First-principles data

According to r²SCAN, diffusion of the pair of substitutional B and a vacancy on Si sites along the (011) twin boundary in C54 TiSi2 (lattice parameters labelled so that a < b < c) (remark: not checked against measurements) has a defect segregation energy, E_seg, from the TiSi₂ bulk to the boundary (negative for attraction) of -0.35 eV.
At the r²SCAN level, diffusion of the pair of substitutional S and a vacancy on Si sites along the coincidence interface of C54 TiSi2(001) with bcc Ta(110) (matched at 6:15 surface cells, rotated by 10.7°, Ta strained by 1.6% and 0.2%, with a the shortest axis and c the longest) (remark: this method missed its lab check; an idealized interface) shows a defect segregation energy, E_seg, from the TiSi₂ bulk to the boundary (negative for attraction) of -2.22 eV.